## amorphous Ga-Zn-O with Ga:Zn = 2:1, O atom (bonded to 2 Ga and 1 Zn; 3.83 Å from the defect) at interstitial H (charge +1; as a hydroxyl; nearest metals Zn at 2.4 Å, Zn at 2.5 Å, Ga at 2.6 Å, Zn at 2.7 Å and Ga at 3.0 Å)
HSE06 on r2SCAN geometries results
remark: such values missed their lab check; a learned potential made the glass; includes a lasting rearrangement of the glass
NQCC C_Q for ¹⁷O: 5.11 MHz

## a-InGaZnO (In:Ga:Zn = 3:2:1), O atom (neighbours Ga at 1.92 Å (which has 5 O), In at 2.06 Å (5 O), In at 2.12 Å (5 O); 2.67 Å from the defect) at interstitial H (charge -1; as H on metal; nearest metals Zn at 1.7 Å, In at 1.8 Å, In at 2.6 Å, In at 3.3 Å and Ga at 3.7 Å)
LAK on r2SCAN geometries results
remark: such values missed their lab check; a learned potential made the glass; usually not the lowest form at this charge
NQCC C_Q for ¹⁷O: 3.88 MHz
EFG tensor asymmetry: 0.61

## amorphous In-Ga-Zn oxide (In:Ga:Zn = 1:2:1), O atom (neighbours Ga at 1.82 Å (which has 4 O), Ga at 1.86 Å (4 O), In at 2.42 Å (5 O); 2.65 Å from the defect) at an O vacancy holding one H (charge -1; as H on metal; the missing O was bonded to 2 In, 1 Ga and 1 Zn; nearest metals Zn at 1.9 Å, In at 2.3 Å, In at 2.3 Å, Ga at 2.5 Å and In at 3.4 Å)
HSE06 on r2SCAN geometries results
remark: such values missed their lab check; a learned potential made the glass; it may ionize in a larger cell; metals trap two of the electrons, and in HSE06 such forms are almost never as stable as charge +1
NQCC C_Q for ¹⁷O: 5.71 MHz
EFG tensor asymmetry: 0.52

## amorphous In-Zn-O with In:Zn = 1:2, O atom (bonded to 1 In and 3 Zn; 2.92 Å from the defect) at interstitial H (charge -1; as a hydroxyl; nearest metals Zn at 2.2 Å, In at 2.5 Å, Zn at 2.5 Å, Zn at 2.6 Å and Zn at 2.7 Å)
LAK on r2SCAN geometries results
remark: such values missed their lab check; a learned potential made the glass; it may ionize in a larger cell; metals trap two of the electrons, and in HSE06 such forms are almost never as stable as charge +1; includes a lasting rearrangement of the glass
NQCC C_Q for ¹⁷O: -1.47 MHz

## a-InGaZnO (In:Ga:Zn = 2:1:3), O atom (bonded to 4 Zn; 3.41 Å from the defect) at an O vacancy (charge 0; the missing O was bonded to 2 In and 1 Zn; nearest metals In at 1.7 Å, In at 2.2 Å, Zn at 2.4 Å, In at 3.0 Å and In at 3.1 Å)
r2SCAN results
remark: such values missed their lab check; a learned potential made the glass
NQCC C_Q for ¹⁷O: -2.10 MHz
EFG tensor asymmetry: 0.71

## amorphous Ga-Zn-O with Ga:Zn = 1:2, O atom (bonded to 2 Ga and 2 Zn; 2.52 Å from the defect) at an O vacancy with one H 3.9 Å away (charge -1; as H on metal; the missing O was bonded to 1 Ga and 3 Zn; the metals nearest to the vacant site are Zn at 1.5 Å, Zn at 1.6 Å, Zn at 1.8 Å, Zn at 2.0 Å and Zn at 3.3 Å)
r2SCAN results
remark: such values missed their lab check; a learned potential made the glass; metals trap two of the electrons, and in HSE06 such forms are almost never as stable as charge +1
NQCC C_Q for ¹⁷O: -2.82 MHz
EFG tensor asymmetry: 0.57

## amorphous In-Ga-O with In:Ga = 2:1, O atom (bonded to 3 In; 3.59 Å from the defect) at an O vacancy (charge 0; the missing O was bonded to 1 In and 2 Ga; nearest metals Ga at 1.5 Å, In at 2.1 Å, Ga at 2.1 Å, In at 3.0 Å and In at 3.5 Å)
r2SCAN results
remark: such values missed their lab check; a learned potential made the glass
NQCC C_Q for ¹⁷O: 5.76 MHz
EFG tensor asymmetry: 0.27

## a-InGaZnO (In:Ga:Zn = 1:1:2), O atom (bonded to 1 Ga and 3 Zn; 3.33 Å from the defect) at an O vacancy (charge 0; the missing O was bonded to 2 Ga and 1 Zn; nearest metals Ga at 1.5 Å, Ga at 1.7 Å, Zn at 2.0 Å, Zn at 3.5 Å and Ga at 3.6 Å)
r2SCAN results
remark: such values missed their lab check; a learned potential made the glass
NQCC C_Q for ¹⁷O: -2.86 MHz
EFG tensor asymmetry: 0.42

## amorphous Ga-Zn oxide (Ga:Zn = 5:1), O atom (bonded to 3 Ga; 2.05 Å from the defect) at an O vacancy holding two H (charge 0; as two H on metals; the missing O was bonded to 3 Ga; nearest metals Ga at 1.7 Å, Ga at 1.9 Å, Ga at 2.1 Å, Zn at 2.9 Å and Ga at 3.0 Å)
r2SCAN results
remark: such values missed their lab check; a learned potential made the glass
NQCC C_Q for ¹⁷O: 5.53 MHz
EFG tensor asymmetry: 0.48

## amorphous In-Ga oxide (In:Ga = 1:2), O atom (bonded to 3 Ga; 3.06 Å from the defect) at interstitial H (charge -1; as a hydroxyl; nearest metals Ga at 2.4 Å, Ga at 2.5 Å, Ga at 2.5 Å, In at 2.9 Å and Ga at 3.2 Å)
HSE06 on r2SCAN geometries results
remark: such values missed their lab check; a learned potential made the glass; metals trap two of the electrons, and in HSE06 such forms are almost never as stable as charge +1
NQCC C_Q for ¹⁷O: 5.66 MHz

## Ga$_2$O$_3$ in the amorphous state, O atom (bonded to 3 Ga; 3.54 Å from the defect) at an O vacancy (charge 0; the missing O was bonded to 3 Ga; nearest metals Ga at 1.6 Å, Ga at 1.7 Å, Ga at 1.8 Å, Ga at 3.2 Å and Ga at 3.4 Å)
LAK on r2SCAN geometries results
remark: such values missed their lab check; a learned potential made the glass
NQCC C_Q for ¹⁷O: 5.47 MHz

## amorphous Ga-Zn-O with Ga:Zn = 1:1, O atom (bonded to 1 Ga and 3 Zn; 3.24 Å from the defect) at an O vacancy holding one H (charge +1; as H on metal; the missing O was bonded to 2 Ga and 1 Zn; nearest metals Ga at 1.6 Å, Ga at 2.0 Å, Zn at 2.5 Å, Zn at 3.1 Å and Zn at 3.3 Å)
r2SCAN results
remark: such values missed their lab check; a learned potential made the glass
NQCC C_Q for ¹⁷O: -3.97 MHz
EFG tensor asymmetry: 0.53

## amorphous In-Ga-O with In:Ga = 1:5, O atom (bonded to 1 In and 2 Ga; 3.96 Å from the defect) at an O vacancy holding one H (charge -1; as H on metal; the missing O was bonded to 1 In and 2 Ga; nearest metals Ga at 1.7 Å, In at 1.9 Å, Ga at 2.1 Å, Ga at 3.1 Å and Ga at 3.6 Å)
LAK on r2SCAN geometries results
remark: such values missed their lab check; a learned potential made the glass; metals trap two of the electrons, and in HSE06 such forms are almost never as stable as charge +1
NQCC C_Q for ¹⁷O: 4.12 MHz

## a-InGaZnO$_4$ (cooling rate 270 K/ps), O atom (bonded to 1 In and 2 Zn; 3.42 Å from the defect) at interstitial H (charge -1; as a hydroxyl; nearest metals In at 2.4 Å, In at 2.6 Å, Zn at 2.6 Å, Zn at 2.8 Å and Ga at 2.9 Å)
LAK on r2SCAN geometries results
remark: such values missed their lab check; a learned potential made the glass; it may ionize in a larger cell; metals trap two of the electrons, and in HSE06 such forms are almost never as stable as charge +1; includes a lasting rearrangement of the glass
NQCC C_Q for ¹⁷O: 2.48 MHz

## amorphous In-Zn oxide (In:Zn = 2:1), O atom (bonded to 3 In and 1 Zn; 3.25 Å from the defect) at an O vacancy holding two H (charge 0; as two H on metals; the missing O was bonded to 4 In; nearest metals In at 2.1 Å, In at 2.3 Å, In at 2.4 Å, In at 2.8 Å and Zn at 3.7 Å)
LAK on r2SCAN geometries results
remark: such values missed their lab check; a learned potential made the glass
NQCC C_Q for ¹⁷O: 2.53 MHz

## a-InGaZnO (In:Ga:Zn = 1:4:1), O atom (bonded to 2 In and 1 Ga; 2.98 Å from the defect) at an O vacancy holding two H (charge +2; as one H on metal and a hydroxyl; the missing O was bonded to 1 In, 1 Ga and 1 Zn; nearest metals Ga at 2.0 Å, In at 2.2 Å, Zn at 2.2 Å, Ga at 3.2 Å and Ga at 3.8 Å)
r2SCAN results
remark: such values missed their lab check; a learned potential made the glass
NQCC C_Q for ¹⁷O: 6.57 MHz
EFG tensor asymmetry: 0.53

## amorphous In-Ga oxide (In:Ga = 3:1), O atom (bonded to 4 In; 2.68 Å from the defect) at interstitial H (charge -1; as H on metal; nearest metals In at 1.8 Å, In at 1.9 Å, In at 3.0 Å, In at 3.1 Å and In at 3.1 Å)
r2SCAN results
remark: such values missed their lab check; a learned potential made the glass; usually not the lowest form at this charge
NQCC C_Q for ¹⁷O: 2.79 MHz
EFG tensor asymmetry: 0.58

## a-InGaZnO (In:Ga:Zn = 2:3:1), O atom (bonded to 3 In; 2.62 Å from the defect) at an O vacancy with one H 3.4 Å away (charge -1; as H on metal; the missing O was bonded to 2 In, 1 Ga and 1 Zn; the metals nearest to the vacant site are In at 1.5 Å, In at 1.8 Å, In at 2.6 Å, In at 2.8 Å and Ga at 3.4 Å)
r2SCAN results
remark: such values missed their lab check; a learned potential made the glass; metals trap two of the electrons, and in HSE06 such forms are almost never as stable as charge +1
NQCC C_Q for ¹⁷O: 5.54 MHz
EFG tensor asymmetry: 0.59

## amorphous In-Zn-O with In:Zn = 5:1, O atom (bonded to 4 In at 2.14 to 2.29 Å), no defects, quench #4
r2SCAN results
remark: such values missed their lab check; a learned potential made the glass
NQCC C_Q for ¹⁷O: 1.80 MHz
EFG tensor asymmetry: 0.73

## amorphous In-Ga-Zn oxide (In:Ga:Zn = 1:3:6), O atom (bonded to 1 In, 1 Ga and 1 Zn; 3.11 Å from the defect) at an O vacancy with one H 2.4 Å away (charge -1; as H on metal; the missing O was bonded to 2 In, 1 Ga and 1 Zn; the metals nearest to the vacant site are In at 1.7 Å, Ga at 1.9 Å, Zn at 2.3 Å, In at 2.6 Å and Zn at 3.4 Å)
r2SCAN results
remark: such values missed their lab check; a learned potential made the glass; it may ionize in a larger cell; metals trap two of the electrons, and in HSE06 such forms are almost never as stable as charge +1
NQCC C_Q for ¹⁷O: 4.93 MHz
EFG tensor asymmetry: 0.44

## amorphous In-Zn-O with In:Zn = 1:5, O atom (bonded to 4 Zn; 3.06 Å from the defect) at an O vacancy with one H 4.0 Å away (charge -1; as H on metal; the missing O was bonded to 4 Zn; the metals nearest to the vacant site are In at 1.9 Å, Zn at 2.0 Å, Zn at 2.0 Å, Zn at 2.0 Å and In at 3.2 Å)
HSE06 on r2SCAN geometries results
remark: such values missed their lab check; a learned potential made the glass; it may ionize in a larger cell; metals trap two of the electrons, and in HSE06 such forms are almost never as stable as charge +1
NQCC C_Q for ¹⁷O: -2.98 MHz

## In$_2$O$_3$ in the amorphous state, O atom (bonded to 4 In; 2.84 Å from the defect) at an O vacancy (charge +2; the missing O was bonded to 4 In; nearest metals In at 2.1 Å, In at 2.3 Å, In at 2.6 Å, In at 2.7 Å and In at 3.3 Å)
r2SCAN results
remark: such values missed their lab check; a learned potential made the glass
NQCC C_Q for ¹⁷O: -2.95 MHz
EFG tensor asymmetry: 0.58

## a-InGaZnO (In:Ga:Zn = 3:1:1), O atom (bonded to 2 In and 1 Zn; 3.50 Å from the defect) at an O vacancy (charge +2; the missing O was bonded to 2 In, 1 Ga and 1 Zn; nearest metals Zn at 2.3 Å, In at 2.5 Å, In at 2.7 Å, Ga at 2.9 Å and In at 3.1 Å)
r2SCAN results
remark: such values missed their lab check; a learned potential made the glass; the sign means little, as η is near 1
NQCC C_Q for ¹⁷O: 3.52 MHz
EFG tensor asymmetry: 0.95

## amorphous In-Ga-Zn oxide (In:Ga:Zn = 10:1:1), O atom (bonded to 2 In and 1 Zn; 3.23 Å from the defect) at an O vacancy with one H 2.5 Å away (charge -1; as H on metal; the missing O was bonded to 2 In and 1 Ga; the metals nearest to the vacant site are In at 1.4 Å, Ga at 1.6 Å, In at 2.2 Å, In at 3.2 Å and In at 3.5 Å)
r2SCAN results
remark: such values missed their lab check; a learned potential made the glass; metals trap two of the electrons, and in HSE06 such forms are almost never as stable as charge +1
NQCC C_Q for ¹⁷O: 4.15 MHz
EFG tensor asymmetry: 0.39